HSE06 hybrid DFT gives the (010) face of Pt-Pd-Cu compound PtPd5Cu6 (Cmmm) (12.6 Å thick film) a work function of 5.09 eV.
PET-OMat-S (machine-learned potential) gives the Sc-Co-Cu compound Sc3CoCu2 (P4/mmm) a volume of 16.5 Å³ per atom.
HSE06 hybrid DFT gives the (100) face of KCuFCl2 (I4/mcm) (10.5 Å thick film) a density of states within about 0.2 eV of the Fermi level of 0.163 states/eV per atom.
SevenNet-l3i5 (machine-learned potential) predicts that the (10-10) face of hafnium vanadium boride HfV2B6 (P6/mmm) (13.7 Å thick film) has a surface energy of 2.83 J/m².
r2SCAN+SOC gives a neutral Hf vacancy (site 2 of 2) in Hf2TiNbN4 (I-4m2) (32-atom cell, from the pure elements) (remark: doubtful) a formation energy of 2.15 eV.
HISS predicts that a neutral Li vacancy in tavorite LiFeSO4F (P-1) (32-atom cell) has a theoretical gap between filled and empty levels of 0.932 eV, a net spin moment of the cell of 1 μB and a largest spin moment on one atom of 4.268 μB.
SOGGA gives the (10-10) face of Fe-Sn compound Fe5Sn (P-3m1) (14.2 Å thick film) a density of states within about 0.2 eV of the Fermi level of 0.802 states/eV per atom, a spin polarisation near the Fermi level of -36.91 % and a largest spin moment on one atom of 2.621 μB.
HSE06 hybrid DFT predicts that a neutral C vacancy in aluminum carbide Al2C (P63/mmc) (C-rich limit, 54-atom supercell) (remark: doubtful: it includes the strain energy of another functional's geometry) has a formation energy of 2.50 eV.
DFT (PBEsol) gives the (001) face of Sr-Au-Sn compound SrAuSn2 (Cmcm) (4.6 Å thick film) a surface energy of 0.71 J/m².
DFT (PBEsol) gives an As substitutional on S (next to 1 Mg and 3 Mn) in magnesium chromium manganese sulfide Mg2CrMn3S8 (R-3m) (on 1 of 16 sublattice sites) a density of states within about 0.4 eV of the Fermi level of 0.586 states/eV per atom, a spin polarisation near the Fermi level of -63.24 %, a net spin moment of the cell of 19.42 μB and a largest spin moment on one atom of 2.645 μB.
r2SCAN meta-GGA gives a neutral Bi vacancy in In2BiSbTe4 (P2/m) (32-atom cell, from the pure elements) (remark: doubtful) a formation energy of 0.12 eV.
rev-vdW-DF2 gives Sr2CuO3 (Immm) a density of states within about 0.4 eV of the Fermi level of 0.128 states/eV per atom.
r2SCAN+D3(BJ) predicts that the (110) surface of In2PSb (I-42d) (8.8 Å film) has a surface energy of 0.66 J/m².
HSE06 hybrid DFT gives the (110) face of Au-Sn compound AuSn (Pnma) (9.9 Å thick film) a theoretical band gap of 0.00 eV. When bulk AuSn (B8_1, P63/mmc) is measured, the band gap is 0 eV (a metal, no gap).
DFT-LDA predicts that a neutral Ti-on-Al antisite (site 2 of 3) in Ti-Cu-Al compound Ti6CuAl5 (Cmmm) (36-atom supercell) has a density of states within about 0.4 eV of the Fermi level of 0.990 states/eV per atom.
r2SCAN meta-GGA predicts that Hf8InGaC4Te2 (Imm2) has a formation energy of -0.89 eV per atom.
rMS-RPBEl gives the (001) face of manganese rhodium phosphide MnRhP (Pnma) (14.0 Å thick film) a magnetic moment of 1.12 μB per atom.
r2SCAN meta-GGA predicts that a Cl substitutional on S (site 2 of 3) in Pb7S3Se4 (Cm) (on 1 of 9 sublattice sites) has a theoretical widest gap near the Fermi level of 0.640 eV and a theoretical gap between filled and empty levels of 0.000 eV.
DFT (PBEsol) gives a neutral Pd vacancy in Pd3AuP8 (R-3) (24-atom cell, from the pure elements) a formation energy of 4.07 eV.
DFT (PBEsol) gives the (100) face of barium magnesium bismuth fluoride BaMgBiF (P4/nmm) (7.0 Å thick film) an ionization energy of 3.26 eV.
HSEsol gives the (010) surface of TaSiC2 (Cm) (4.9 Å film) (remark: doubtful: it includes the strain energy of another functional's geometry) a surface energy of 2.15 J/m².
DFT-LDA predicts that a neutral Si vacancy in Ge3Si (R-3) (64-atom cell) has a density of states within about 0.4 eV of the Fermi level of 0.172 states/eV per atom.
SevenNet-0 (machine-learned potential) gives the technetium platinum oxide TcPtO4 (P21/c) a shear modulus (Hill average) of 51.15 GPa, a Young's modulus (Hill average) of 142.1 GPa, a highest zone-centre vibration of the computed cell of 582.5 cm⁻¹, a Poisson's ratio (Hill average) of 0.389, a longitudinal speed of sound in a polycrystal of 5.660 km/s and a transverse speed of sound in a polycrystal of 2.413 km/s.
DFT (PBEsol) gives the (001) face of yttrium platinum silicide Y2PtSi (P21/m) (14.6 Å thick film) a work function of 2.44 eV.
r2SCAN meta-GGA gives Ta2Co2Al (P4/mbm) a volume of 14.2 Å³ per atom.
vdW-DF2 predicts that a neutral Cu-on-Rh antisite in Rh-Cu-Al compound Rh2CuAl8 (C2/m) (33-atom supercell) has a density of states within about 0.4 eV of the Fermi level of 0.285 states/eV per atom.
WC predicts that the (101) face of Rh-Cu compound Rh5Cu (P4/mmm) (10.4 Å thick film) (remark: doubtful: it includes the strain energy of another functional's geometry) has a surface energy of 2.58 J/m².
SevenNet-l3i5 (machine-learned potential) predicts that As substituting for N in Ba2NH (P-3m1) (1 in 9) has a substitution energy of -0.65 eV.
OFR2 predicts that the Ru-Pt compound Ru4Pt (P63/mmc) has a density of states within about 0.2 eV of the Fermi level of 0.965 states/eV per atom.
r2SCAN+D3(BJ) gives the tungsten titanium vanadium oxide WTi2VO8 (Cmmm) (remark: not the ground state) a formation energy of -2.88 eV per atom.
DFT-LDA gives a neutral H vacancy in CaH2O2 (P-3m1) (45-atom cell, from the pure elements) (remark: doubtful: it includes the strain energy of another functional's geometry) a formation energy of 3.62 eV.
r2SCAN meta-GGA gives NaGa5S9 (P1) (close pair) an interaction energy of the pair (negative for attraction) of 0.593 eV.